## Ba2CuRhN2 [Pmmm]
PBEsol results
net spin moment: 0.00 μB/atom

## LiBaSn3 [Cmcm]
r2SCAN results
net spin moment: 0.00 μB/atom

## Zn5Sb2Br4 [P31m]
r2SCAN+rVV10 results
net spin moment: 0.00 μB/atom

## VPd2 [Immm]
r2SCAN results
net spin moment: 0.00 μB/atom

## KZrSnF7 [Cmcm]
r2SCAN+rVV10 results
net spin moment: 0.00 μB/atom

## Sn3Se2Br2 [R-3m]
r2SCAN+rVV10 results
net spin moment: 0.00 μB/atom

## SbPSO7 [P1]
r2SCAN results
net spin moment: 0.00 μB/atom

## SrCd2P2 [P-3m1]
r2SCAN+rVV10 results
net spin moment: 0.00 μB/atom

## KLaGeSe4 [P21]
r2SCAN results
net spin moment: 0.00 μB/atom

## Ni3HgN [Pm-3m]
r2SCAN results
net spin moment: 0.00 μB/atom

## Li2PbO2 [P-3m1]
PBE results
net spin moment: 0.00 μB/atom

## URh6Si4 [P-6m2]
r2SCAN results
net spin moment: 0.19 μB/atom

## BaSrTiO4 [I4mm]
r2SCAN results
net spin moment: 0.00 μB/atom

## CaScSi [I4/mmm]
r2SCAN results
net spin moment: 0.00 μB/atom

## Sm2LuV3O12 [I41/a]
r2SCAN results
remark: 4f moments left out
net spin moment: 0.00 μB/atom

## α-Si3N4
HSE06 results
net spin moment: 0.00 μB/atom

## Bi2Te3 [R-3m]
PBE results
net spin moment: 0.00 μB/atom

## L12 ScGa3
r2SCAN results
net spin moment: 0.00 μB/atom

## γ-TeO2
r2SCAN results
net spin moment: 0.00 μB/atom

## Na2PbPoSe4 [Cmmm]
r2SCAN+rVV10 results
net spin moment: 0.00 μB/atom

## Cs2ScBrF4 [P4/mmm]
r2SCAN+rVV10 results
net spin moment: 0.00 μB/atom

## CaMgCdN2 [P3m1]
r2SCAN results
net spin moment: 0.00 μB/atom

## Pb2Sn2S3I2 [P-3m1]
r2SCAN+rVV10 results
net spin moment: 0.00 μB/atom

## PdTiTe2 [Pmn21]
PBEsol results
net spin moment: 0.00 μB/atom

## Zr2N [I41/amd]
r2SCAN results
net spin moment: 0.00 μB/atom

## RbMgPS4 [I-4]
r2SCAN+rVV10 results
net spin moment: 0.00 μB/atom

## LiNi2Ge2 [P-3m1]
r2SCAN results
net spin moment: 0.00 μB/atom

## Sr3Sn2GeTe6 [Pm]
r2SCAN+rVV10 results
net spin moment: 0.00 μB/atom

## Li3Pt2Sb2 [P-4m2]
r2SCAN results
net spin moment: 0.00 μB/atom

## NaBO2 [P63/m]
r2SCAN results
net spin moment: 0.00 μB/atom

## SrPa2Pt3P3 [P-6m2]
r2SCAN results
net spin moment: 0.00 μB/atom

## BiAlTe [R-3m]
optB86b-vdW results
net spin moment: 0.00 μB/atom